Calculations on Al3Fe4(001) surface in I4/mmm (9.8 Å film) with GGA-PBEsol yield a net magnetic moment of 1.11 μB/atom.